InClBr2 [P1, no. 1], I_Cl (site 2 of 2), 1 out of 8 by DFT-LDA (remark: doubtful: it includes the strain energy of another functional's geometry) => ΔE_sub 0.65 eV